Calculated properties

BaPb2O3 (space group Immm) / HSE06 / density 8.826 g/cm³ / mean distance to the nearest neighbour 2.613 Å / lattice constant a 3.753 Å / lattice constant b 5.319 Å / lattice constant c 11.30 Å / mean distance from the Pb site to its 6 nearest neighbours 2.642 Å
LaRhGa (space group Amm2) / r2SCAN / density 7.638 g/cm³ / mean distance to the nearest neighbour 2.689 Å / lattice constant a 4.198 Å / lattice constant b 3.922 Å / lattice constant c 8.227 Å / mean distance from the Rh site to its 3 nearest neighbours 2.524 Å
MgZnHg4S5Se (space group Cm) / r2SCAN / density 6.320 g/cm³ / mean distance to the nearest neighbour 2.469 Å / lattice constant a 18.00 Å / lattice constant b 4.110 Å / lattice constant c 8.266 Å / β of the conventional cell 103.5 °
Ba₂SrTeS₂ (space group Cm) / HSE06 / density 4.448 g/cm³ / mean distance to the nearest neighbour 3.175 Å / lattice constant a 23.87 Å / lattice constant b 4.586 Å / lattice constant c 8.018 Å / β of the conventional cell 109.5 °
MgSnCl₆ (space group R3̄) / r2SCAN / density 3.102 g/cm³ / mean distance to the nearest neighbour 2.468 Å / lattice constant a 6.229 Å / lattice constant c 17.00 Å / mean distance from the Cl site to its 2 nearest neighbours 2.493 Å
ordered CaZn₂Al₁.₅Ga₀.₅ (space group C222) / PBEsol / density 4.402 g/cm³ / mean distance to the nearest neighbour 2.629 Å / lattice constant a 5.750 Å / lattice constant b 11.23 Å / lattice constant c 5.750 Å / mean distance from Al to its 8 nearest neighbours 2.729 Å
Ta4AsP7 (space group P1) / r2SCAN / density 8.671 g/cm³ / mean distance to the nearest neighbour 2.473 Å / lattice constant a 4.751 Å / lattice constant b 6.604 Å / lattice constant c 6.857 Å / mean distance from P to its nearest neighbour 2.446 Å
ordered Cs₀.₅Rb₀.₅CdP (space group P3̄m1) / r2SCAN / density 4.444 g/cm³ / mean distance to the nearest neighbour 2.962 Å / lattice constant a 4.427 Å / lattice constant c 11.12 Å / mean distance from the Rb site to its 12 nearest neighbours 3.694 Å
NbWRu₆Si₄ (space group I4/mmm) / PBEsol / density 10.48 g/cm³ / mean distance to the nearest neighbour 2.521 Å / lattice constant a 4.078 Å / lattice constant c 18.98 Å / mean distance from W to its 12 nearest neighbours 2.803 Å / mean distance from Nb to its 12 nearest neighbours 2.803 Å
Zr₂AgZn (space group P4/mmm) / r2SCAN / density 7.742 g/cm³ / mean distance to the nearest neighbour 2.919 Å / lattice constant a 3.112 Å / lattice constant c 7.878 Å / mean distance from the Ag site to its 12 nearest neighbours 3.054 Å
CdAl2Te4 (space group P-42m) / r2SCAN / density 4.880 g/cm³ / mean distance to the nearest neighbour 2.677 Å / lattice constant a 6.002 Å / lattice constant c 6.394 Å / mean distance from the Cd site to its 4 nearest neighbours 2.822 Å; vs experimental value: CdAl2Te4 (defect chalcopyrite (uncertain), I-4): density = 5.1 g/cm³
B3 beryllium sulfide, +1% uniaxial strain along [110] / r2SCAN / density 2.344 g/cm³ / mean distance to the nearest neighbour 2.110 Å / shortest distance from Be to its first shell of neighbours 2.110 Å / longest distance from Be to its first shell of neighbours 2.119 Å / mean transverse strain -0.201 %; vs experimental value: unstrained BeS (cubic, F-43m): density = 2.36 g/cm³ (298 K)